Simulation summary

1. Zn2SiS4 (I-4): r²SCAN+rVV10 electron DOS mass 0.51 m_0, valence-band DOS effective mass 3.08 m_0, minimum energy separation to the next conduction band for states near the CBM 0.08 eV, effective electron mass mn* in the direction of lowest mass 0.39 m_0, maximum directional electron effective mass 0.86 m_0, magnitude of the exchange splitting of the conduction band edge 0.00 eV